Computed values

Calculations on the (110) surface of SnSi2 (No. 74) (H-capped slab of thickness 9.7 Å) with rev-vdW-DF2 yield an ionization potential (IP) of 4.78 eV.